Simulation summary

We ran r²SCAN on Vac_F (q = 0) (6-fold site) in LaF2I [R-3m, No. 166] (32 atoms per supercell) and found that its net spin moment of the cell is 1 μB and its largest spin moment on one atom is 0.095 μB.

When In_Si (site 1 of 2) in delta′-strontium metasilicate (sublattice concentration 1/8) is calculated with GGA-PBEsol, the net spin moment of the cell is 1 μB and the largest spin moment on one atom is 0.192 μB.